DFT results

## Cu3AsTe4 [I-42m], uniaxial ε_[100] = +2%, ε⊥ = 0
DFT (PBEsol) results
mean density of states in a window of roughly ±0.2 eV centred on EF: 0.402 states/eV per atom
total energy per atom referenced to zero strain: 2.595 meV/atom
stress along the uniaxial loading direction (positive for tension): 1.552 GPa